Simulation summary

## SrCu₂Se₂ (112̄0) surface in P3̄m1, no. 164, t_film = 8.2 Å
rev-vdW-DF2 results
electron affinity: 3.22 eV

## InGaPAs (010) surface in Pmm2, no. 25, t_film = 14.2 Å
PBEsol results
electron affinity: 4.43 eV